Computed values

Al(CH3)2 adsorbed on Al/Sc-terminated Al3Sc(111) precovered with 5.2 I per nm², 1.16 nm² cell; rev-vdW-DF2 (remark: this method missed its lab check on clean surfaces; the layer rearranges into a higher form than its reference, and a lower one may exist); reaction energy of formation from solid aluminum, gaseous CH4 and gaseous H2: 0.63 eV; change in adsorption energy relative to the clean surface (positive = weaker binding): 0.34 eV
θ-Al2O3, hafnium on the aluminum site next to gallium on the aluminum site (Hf_Al–Ga_Al), charge 0, spin 1/2, on the Al site with 4 O at a mean 1.77 Å and the Al site with 6 O at a mean 1.93 Å, about C1 symmetry, nucleus: O with 1 Al at 1.79 Å, 1 Ga at 1.87 Å and 1 Hf at 2.02 Å, 2.02 Å from the atom with the most spin; r2SCAN on HSE06 geometries (remark: this charge is never the stable one; in a test radical the isotropic part was over 25% off the all-electron value); ¹⁷O A_iso: -79.6 MHz; axial component of the ¹⁷O hyperfine tensor, (A∥ − A_iso)/2: -15.0 MHz
single sodium atom on the (111) face of palladium; transition-state theory on r2SCAN+rVV10 with PBEsol's prefactor (remark: this method missed its lab check on barriers; the slab's magnetism may be an artefact; only a scale, as the barrier is under 3 kT); single-path hopping rate in the most favorable direction at 25 °C: 5.9e+11 s⁻¹; single-path hopping rate in the most favorable direction at 100 °C: 6.9e+11 s⁻¹; single-path hopping rate in the most favorable direction at 250 °C: 8.3e+11 s⁻¹; single-path hopping rate in the most favorable direction at 400 °C: 9.1e+11 s⁻¹
adsorbed SiH(CH3)3 → adsorbed Si(CH3)3 + adsorbed H on Ru(0001) bearing 3.1 Me-amd ligands per nm², 1.59 nm² cell, Me-amd: N,N'-dimethylacetamidinate; harmonic transition-state theory on rev-vdW-DF2 (remark: this method missed its lab check on clean surfaces' barriers; the barrier may be too high, as the path starts above the reactants' lowest state; may be too fast, as any rise to the separated fragments isn't counted); log₁₀ of the forward rate constant kf (s⁻¹) at 200 °C: -2.3; log₁₀ of the forward rate constant kf (s⁻¹) at 300 °C: -0.2; log₁₀ of the forward rate constant kf (s⁻¹) at 400 °C: 1.2; common logarithm of the reaction probability per surface collision from the gas phase at 300 °C, layer blocking not included: -12.9
2H-WS2 (space group P63/mmc) with Cl replacing 1.56% of the S atoms (5.7×10²⁰ cm⁻³), layered bulk, q = 0 dopants in a periodic supercell, cell fixed at the host r2SCAN+rVV10 lattice, dopant site m, spin-orbit coupling not included; r2SCAN on r2SCAN+rVV10 geometries (remark: not checked against measurements; another form is close in energy, and other methods may prefer it); net magnetisation per impurity atom: 1 μB; magnetic moment of the chlorine atom: 0.08 μB; magnetization on the sites adjacent to Cl: 0.66 μB
outward diffusion of O at the Si/Ti-terminated Ti5Si3(0001) surface, 2.1 O atoms/nm², from its most stable site up to 2.15 Å deep to that on the surface; RPBE on rescaled rev-vdW-DF2 geometries (remark: not checked against measurements); zero-point-exclusive overall barrier height: 1.21 eV
single H atom inserted into amorphous W2C, saddle point that sets the percolation threshold energy in one cell, nearby W at 1.76, 1.78 and 2.08 Å; r2SCAN meta-GGA (remark: a learned potential made the glass); H Bader charge: -0.43 e; H partial volume (approx.): 3.8 Å³; max. host atom displacement (W moves most): 0.35 Å
the reaction AlH(EtCp)* → AlH* + (EtCp)* on Al-terminated Ni2Al3(10-11); r2SCAN+rVV10//rev-vdW-DF2 (remark: this method puts whole depositions too far uphill); energy of reaction with all species adsorbed separately: -0.77 eV
MoSi2 (I4/mmm), In migration by the interstitial mechanism; RPBE on r2SCAN geometries (remark: not checked against measurements; a lower, disordered structure isn't counted); Em in the (001) plane: 1.89 eV; upper bound on the migration barrier for three-dimensional diffusion: 3.38 eV
polar orthorhombic (Pca21) HfO2 with Y on 6.25% of the cation sites and compensating vacancies on 1.56% of the O sites, with the dopants filling adjacent cation planes in turn, normal to the polar phase's c axis, stress-free, Hf30Y2O63 cell, uniform polarization reversal with oxygen crossing the cation planes, through Pbcm; DFT-LDA (remark: not checked against measurements); ΔEsw (switching barrier): 155.3 meV per formula unit; energy difference between the reversed and initial states at fixed dopant positions: -0.1 meV per formula unit; Psp (half the switching charge along c): 65.6 μC cm⁻²
hydroxylated (-111) surface of monoclinic HfO2 with 2.3 terminal and 2.3 bridging OH groups per nm², surface Hf atom (bonded to 7 O; 1.8 Å below the adsorbate-free surface's top heavy atom) beside intact adsorbed AlMeCl2, surface concentration Γ = 0.76 nm⁻²; HSE06 ΔSCF on r2SCAN+rVV10 geometries (remark: its lab check passed, but had no case like this; its calibration, in a metal, may not carry over; a bond of the surface opens; less sure for a transition metal in a compound); Hf 4f7/2 core ionization energy (relative to the vacuum level of the surface with no adsorbate, calibrated using one experimental peak): 21.47 eV
clean Si0.5Ge0.5(100)-p(2×2) with buckled dimers, C atom (in C4H10Ga; bonded to 3 H and C; one of 2 alike) of reacted GaEt3 (split into C4H10Ga (on Ge) and C2H5 (on Si)), surface concentration Γ = 0.82 nm⁻²; r2SCAN on r2SCAN+rVV10 geometries (remark: one random arrangement of the alloy; other products may be lower); Bader effective charge of carbon in the ground state: 0.07 e; C Bader charge (core-hole state, incl. hole charge): -1.11 e; increase in the adsorbate's Bader electron population with the core hole (an overestimate of the charge transfer): 0.18
rhombohedral AlLaO3, hafnium on the aluminum site next to calcium on the lanthanum site (Hf_Al–Ca_La), most stable configuration of each charge state; HSE06 hybrid DFT (remark: not checked against measurements); (+/0) level relative to the valence band maximum: 0.21 eV
monoclinic ZnGaInO4 (P2/m), missing indium atom next to silicon on the gallium site (v_In–Si_Ga), cations ordered, In site, first shell of 6 O with mean distance 2.19 Å, m_tot = 2 μB at q = +2 and 1 μB at q = +1; HSE06 hybrid DFT (remark: the same atoms are lower as another defect; such energies were too low in their lab check); vertical photoluminescence energy for electron capture at charge +2: 1.27 eV; vertical excitation energy from the VBM to the defect level, initial charge state +2: 1.75 eV
amorphous phase of In-Ga-Zn-O with 1:2:1 cation stoichiometry, O atom (bonded to 1 In, 2 Ga and 1 Zn; 2.98 Å from the defect) at interstitial H (charge -1; as H on metal; nearest metals Ga at 1.5 Å, Zn at 2.3 Å, Ga at 3.1 Å, Ga at 3.2 Å and Ga at 3.2 Å); HSE06 on r2SCAN geometries (remark: such values missed their lab check; a learned potential made the glass; usually not the lowest form at this charge); ¹⁷O NMR quadrupolar coupling parameter C_Q: 2.67 MHz
Si on Hf's site in a stack of monoclinic HfO2(001) between TaC(001) electrodes, 3.2 Å from the electrode's outer plane at interface 1, in the monoclinic HfO2, at a site bonded to 1 C + 5 O, 7.5×10¹³ per cm²; DFT (PBEsol) (remark: one site in one model; the defect moves or rebonds away from this site; includes another atom's leaving its site; includes a wider rearrangement of the stack; another form of the defect shifts it differently; only its sign was checked against measurements); shift of the metal/oxide barrier for electrons (positive toward higher effective work function): 0.57 eV
reaction NiCl2* + Si* → NiCl* + SiCl* on Ni-terminated δ-Ni2Si(100) (axes b < a < c) precovered with 13.4 Si per nm², periodic surface cell of 1.05 square nanometres; optB88-vdW//rev-vdW-DF2 (remark: the same calculation in rev-vdW-DF2 missed its lab check on clean surfaces' barriers; the clean surface's value is doubtful; the barrier may be too low, as DFT didn't follow the whole path); ETS(covered) − ETS(clean), both relative to the gas phase: 0.66 eV
4H-SiC (P63mc), As on Si's site next to Be on Si's site, 4H polytype, charge 0, spin 1/2, on the hexagonal site of Si and the quasi-cubic site of Si, about C1 symmetry, nucleus: Be with 3 C at 1.81 to 1.84 Å, part of the defect, 2.26 Å from the atom with the most spin; PBEsol on HSE06 geometries; isotropic ⁹Be HFCC a_iso: 0.05 MHz; ⁹Be anisotropic hyperfine parameter b (A∥ = a + 2b): -1.18 MHz; quadrupole interaction constant eQV_zz/h for ⁹Be: 1.43 MHz; spin-up minus spin-down electron count in the atom's Voronoi cell: 0.052 electrons
SiH2(NEt2)2 adsorbed on a free monolayer of WS2, coverage 0.72 × 10¹⁴ cm⁻², molecular state; RPBE-D3//r2SCAN+rVV10 (remark: not checked against measurements); adsorption energy, negative when adsorption is favourable: -0.79 eV
m-phase ZrO2 (P21/c), Mg dopant at 3.12% of cation sites, O vacancies at 1.56% (charge-compensating) and 3.12% (uncompensated) of O sites, no applied stress, one SQS realization with cell contents Zr31MgO61; HSE06 on r2SCAN+rVV10 geometries (remark: not checked against measurements); theoretical band gap Eg (counting any defect levels): 1.5 eV
cubic Y2O3 (Ia-3), Ca on Y's site next to a vacancy of O, charge 0, spin 1/2, on the Y site with 6 O at a mean 2.28 Å, about C1 symmetry, nucleus: O with 4 Y at 2.22 to 2.36 Å, 2.22 Å from the atom with the most spin; DD-PBE0 on HSE06 geometries; ¹⁷O A_iso: -11.6 MHz; axial component of the ¹⁷O hyperfine tensor, (A∥ − A_iso)/2: -2.92 MHz; quadrupolar coupling constant χ of oxygen-17: 0.82 MHz; spin-up minus spin-down electron count in the atom's Voronoi cell: 0.048 electrons
HfF4(-111) surface, ligand transfer F* + HCl → Cl* + HF, which hands Cl to a top Hf atom (originally bonded to 6 F), in-plane supercell area: 1.78 nm2; HSE06-D3(BJ)//r2SCAN+rVV10 (remark: r2SCAN+rVV10 missed its lab check on barriers; a more strongly bound state lies off this path; the barrier may be largely the molecule's release from another site); effective activation energy Ea,eff (largest uphill climb from any state to a later one, desorption included): 0.55 eV
wurtzite GaN (P63mc), As on N's site next to Mn on Ga's site, charge -1, spin 5/2, about C3v symmetry, nucleus: N with 4 Ga at 1.96 to 1.99 Å, 2.68 Å from the atom with the most spin; PBEsol on HSE06 geometries; a_iso(¹⁴N): 7.14 MHz; ¹⁴N anisotropic hyperfine constant b (A∥ = a + 2b): 0.36 MHz; quadrupolar coupling constant CQ for nitrogen-14: 0.11 MHz; spin-up minus spin-down electron count in the atom's Voronoi cell: 0.053 electrons
a-Al2O3 on a-InGaZnO4, Zn atom (bonded to 4 O at 1.92 to 2.08 Å; 3.3 Å from the defect's centre; 1.7 Å into the amorphous InGaZnO4 from the interface) at an O vacancy with added 2 H (charge +4; 1.9 Å into the amorphous InGaZnO4 from the interface) in a stack; PBEsol ΔSCF on HSE06 geometries (remark: atoms' shifts narrowly missed their lab check; one small model of the interface; includes a wider rearrangement of the stack; atoms move off their sites; the passivant doesn't stay bonded at the defect); ΔEB(Zn 2p) referenced to the average line position inside the a-InGaZnO4 layer without the defect: 0.87 eV; initial-state term of the Zn 2p XPS chemical shift, measured from the mean peak position within the amorphous InGaZnO4 layer of the model without the defect: 0.71 eV; ΔBE(Zn 2p), final-state component, w.r.t. avg. BE inside defect-free a-InGaZnO4: 0.16 eV
wurtzite InN (P63mc), selenium on the nitrogen site (Se_N), growth conditions Δμ_Se = -1.36 eV and Δμ_N = -0.2 eV, measured from the elemental solids or gases; r2SCAN with HSE06 band edges + a hydrogenic model with r2SCAN's band mass (remark: an unsure finite-size correction; not converged with the cell's size; not checked against measurements); charge-state 0 formation energy (EF at the VB maximum): 0.29 eV
amorphous SiO2 with 4.1 OH per nm², etch step (*O)2SiF2 + H(g) → (*O)SiHF2 + *O• (H• breaking the Si-O back bond, from the Si side; once the site has reacted with 1 HF), at a site with one Si that starts bonded to F at 1.57, F at 1.58, O at 1.60 and O at 1.61 Å, whose 1.61 Å bond breaks, 1.45 nm² cell; RPBE//r2SCAN+rVV10 (remark: r2SCAN+rVV10 missed its lab check on barriers; a lower path may exist; one patch of a glass that a learned potential made; one site of one small amorphous model; semilocal DFT tends to lower or remove radicals' barriers; the saddle may be that of another motion; the surface is metastable, as it has a lower form); Ea (from the adsorbed state): 1.73 eV; transition-state energy relative to the separated reactants: 1.84 eV; reverse activation energy from an intermediate: 0.40 eV; overall activation energy (maximum energy increase from any state to any subsequent state): 1.84 eV
HfZrO4 (Pc), Al on Hf's site next to Ta on Hf's site, polar orthorhombic phase, Hf and Zr in alternate (001) planes, charge 0, atom: Al with 6 O at 1.89 to 2.14 Å, part of the defect; PBEsol ΔSCF on r2SCAN geometries (remark: such values missed their lab check, which had only other elements); Al 2p BE shift referenced to the aluminum-on-hafnium defect with charge -1: 0.04 eV
MoBr4* → MoBr3* + Br* on Mo(110) precovered with 10.7 CO/nm², periodic surface cell of 1.12 square nanometres; harmonic transition-state theory on RPBE//rev-vdW-DF2 (remark: any barrier to entering the layer is left out; may be too fast, as any rise to the separated fragments isn't counted); common logarithm of the reaction probability per surface collision from the gas phase at 300 °C, layer blocking not included: -17.1
splitting of adsorbed Ir(acac)(CO)2 into Ir(CH3C(O)CC(CH3)O)(CO)2* and H* on Ir(211) with a preadsorbed NH density of 7.7 per nm², 1.82 nm² cell, acac: acetylacetonate; harmonic transition-state theory on RPBE//rev-vdW-DF2 (remark: the barrier may be far too high, as the path may not begin at the reactant's lowest pose; may be too fast, as any rise to the separated fragments isn't counted); common logarithm of the reaction probability per surface collision from the gas phase at 300 °C, layer blocking not included: -18.8
cubic AlOs (Pm-3m), self-supporting film (orientation (111), thickness 1.12 nm), 13 atomic layers, Al-terminated on both sides, T = 300 K, transport along [10-1], projected onto atomic spheres; r2SCAN meta-GGA; proportion of the total ballistic conductance G_bal in atomic plane 7 from the top (a plane of aluminum): 0.2 %
α-quartz GeO2, yttrium on the germanium site next to phosphorus on the germanium site (Y_Ge–P_Ge), charge +1, spin 1/2, about C1 symmetry, nucleus: O with 1 Ge at 1.81 Å and 1 Y at 2.48 Å, with the most spin; PBEsol on HSE06 geometries (remark: a lower, rearranged state exists); ¹⁷O A_iso: -22.7 MHz; axial component of the ¹⁷O hyperfine tensor, (A∥ − A_iso)/2: -107 MHz; quadrupolar coupling constant χ of oxygen-17: -10.2 MHz; spin-up minus spin-down electron count in the atom's Voronoi cell: 0.742 electrons
clean anatase TiO2(001), etch step *TiF2 + HF(g) → *TiF2-F + H (on 1 F) (HF splitting its H-F bond; once the site has reacted with 2 HF), in-plane supercell area: 1.28 nm2; ωB97M-V//r2SCAN+rVV10 (remark: not checked against measurements; a barrierless path may exist; a higher saddle may lie on the way; a lower path may exist; other bonds change too; the product isn't quite the equation's; the saddle may be that of another motion; the surface is metastable, as it has a lower form); Ea,rev: 1.44 eV